Calculated properties

[HSE06] La2Ir4NiGe3 [P-4m2], In substituting for Ir (site 1 of 3), 1 in 12: ΔE_sub = 2.20 eV
[GGA-PBEsol] Cu₅Ni [C2/m, #12], (100) facet, 15.0 Å film: specific surface energy = 1.91 J/m2